DFT results

formula, symmetry, functional, formation energy per atom [eV atom⁻¹]
LiLaS2, "R-3m, no. 166", PBEsol+D3, -2.02